DFT results

[DFT-PBEsol] Ni2Ga2Al in P-3m1, -0.5% biaxial strain in the (0001) plane (remark: without LO-TO splitting): top zone-centre optical mode = 369 cm-1
[vdW-DF3-opt1] SrZrP2O8 in P-3 (remark: doubtful: this method may have relaxed the cell to another structure than the given one): volume per atom = 13 Å³ per atom
[DFT-HSE06] Ti4IrAu in P4/mmm: volume per atom = 16 Å³ per atom
[rSCAN] LaY3Sc4Sb4 in I4mm (remark: doubtful: it includes the strain energy of another functional's geometry): formation energy referenced to the P4/nmm phases of YScSb and LaScSb = 14.58 meV atom⁻¹